Calculated properties

[PBEsol+D3] CsKI2 (space group P4/mmm) (remark: doubtful: it includes the strain energy of another functional's geometry): ΔH_mix relative to KI (Fm-3m) and CsI (Fm-3m) = 31.64 meV atom⁻¹